Formula; Space group; Case; Functional; Remark; Result
Mg₄HfAg₅(101) surface; P4/mmm, no. 123; film thickness 12.5 Å; BEEF-vdW; -; density of states within about 0.2 eV of the Fermi level 0.470 states/eV per atom
SrMg₂PtIn(100) surface; I4mm, no. 107; film thickness 13.1 Å; GGA-PBEsol; -; density of states within about 0.2 eV of the Fermi level 0.561 states/eV per atom
ScZrIn(101̄0) surface; P6₃/mmc, no. 194; film thickness 17.3 Å; r²SCAN; doubtful: the cells may differ in a second way, such as a distortion that only some of them made, so their differences needn't come from the stated change; density of states within about 0.2 eV of the Fermi level 1.029 states/eV per atom
RhCoPt2; R-3m; -; r²SCAN; -; "density of states within about 0.2 eV of the Fermi level 1.130 states/eV per atom; mean Fermi velocity 3.795 10⁵ m/s; spin polarisation near the Fermi level -24.09 %; largest spin moment on one atom 2.156 μB"
La₄AgAl; P4/mmm, no. 123; -; vdW-DF3-opt2; -; density of states within about 0.2 eV of the Fermi level 1.220 states/eV per atom
Ti₃MoC₄(112̄0) surface; R3̄m, no. 166; film thickness 4.6 Å; rev-vdW-DF2; -; density of states within about 0.2 eV of the Fermi level 0.523 states/eV per atom
HfZr₄Ag(110) surface; P4/mmm, no. 123; film thickness 8.8 Å; r²SCAN+rVV10; -; density of states within about 0.2 eV of the Fermi level 1.457 states/eV per atom
Ca₂Pt₂Cd; Immm, no. 71; -; r²SCAN+SOC; -; density of states within about 0.2 eV of the Fermi level 0.394 states/eV per atom
ScTi₃In₃(0001) surface; P6₃/m, no. 176; film thickness 7.0 Å; HSE; -; density of states within about 0.2 eV of the Fermi level 0.933 states/eV per atom
MgLaY; -; (100) film, about 8 Å thick, with Zn for the outermost Mg; MS1; -; density of states within about 0.2 eV of the Fermi level 1.443 states/eV per atom
V3W3Mo2; Immm; (100) surface, 7.7 Å film; GGA-PBEsol; -; density of states within about 0.2 eV of the Fermi level 0.945 states/eV per atom
La₂Pd₆P(0001) surface; R3̄m, no. 166; film thickness 5.7 Å; HSE; -; density of states within about 0.2 eV of the Fermi level 0.486 states/eV per atom
FeNi₄; C2/m, no. 12; -; GGA-PBEsol; -; "density of states within about 0.2 eV of the Fermi level 1.207 states/eV per atom; spin polarisation near the Fermi level -72.30 %; largest spin moment on one atom 2.615 μB"
SrVCoP2; I-4m2; (100) surface, 7.6 Å film; vdW-DF-cx; -; "density of states within about 0.2 eV of the Fermi level 0.656 states/eV per atom; spin polarisation near the Fermi level 29.94 %; largest spin moment on one atom 1.229 μB"
RuIr3; P4/mmm; (110) surface, 3.8 Å film; LDA; -; density of states within about 0.2 eV of the Fermi level 1.818 states/eV per atom
Au₂Al; -; (001) film, ca. 11 Å thick, outermost gold exchanged for silver; WC; -; density of states within about 0.2 eV of the Fermi level 0.244 states/eV per atom
Pt₃Sn₄; C2/m, no. 12; -; GGA-PBEsol; -; density of states within about 0.2 eV of the Fermi level 0.322 states/eV per atom
Sc₂InN(101̄0) surface; P6₃/mmc, no. 194; film thickness 5.6 Å; LDA; -; density of states within about 0.2 eV of the Fermi level 0.952 states/eV per atom
Ti₄CuSi₄; C2/m, no. 12; -; SG4; -; density of states within about 0.2 eV of the Fermi level 0.504 states/eV per atom
Zr₄PtCu(100) surface; I422, no. 97; film thickness 10.0 Å; r²SCAN; -; density of states within about 0.2 eV of the Fermi level 1.152 states/eV per atom
Y₄ZnGa₃(100) surface; Imm2, no. 44; film thickness 9.9 Å; GGA-PBEsol; -; density of states within about 0.2 eV of the Fermi level 1.107 states/eV per atom
SrMgAg(100) surface; P4/nmm, no. 129; film thickness 11.3 Å; r²SCAN; -; density of states within about 0.2 eV of the Fermi level 0.594 states/eV per atom
ZrTe2; P63mc; sheet, 3 layers; HSE06+D3(BJ); -; density of states within about 0.2 eV of the Fermi level 0.162 states/eV per atom
PtNiAl₃(112̄0) surface; P3m1, no. 156; film thickness 8.2 Å; GGA-PBEsol; -; density of states within about 0.2 eV of the Fermi level 0.371 states/eV per atom